O vacancy in a stack of amorphous HfO2 sandwiched between TaN(001) electrodes, in a-HfO2, 7.2 Å from the outermost atomic plane of the electrode at interface 2, coordinated by 3 Hf, 8.0×10¹³ cm⁻² by HSE06 (remark: one site in one model; not checked against measurements) → defect formation energy for electrons exchanged with the electrode Fermi level, with respect to O2 molecules 5.77 eV, scavenging energy for moving this site's O to an interstitial site inside the electrode (negative = favourable) 5.24 eV, reaction energy for O scavenging from this site by an existing N vacancy in the electrode (negative = exothermic) 4.23 eV, interface segregation energy of O from this site, nearer interface (negative if favourable) 1.63 eV
Sn at the Σ9 (114)[1-10] symmetric tilt grain boundary in bcc Mo, substituting for Mo, 2.37 solute atoms per nm² by PBEsol + Landauer transport (remark: the same calculation in r2SCAN missed its lab check on pure metals' clean boundaries; may not be converged) → solute contribution to the specific grain boundary resistance 0.039 fΩ m², area-specific resistance 0.878 fΩ m², electron reflection coefficient R (mean) 52.7 %, Landauer conductance per unit area 0.5997 ×10¹⁵ S/m²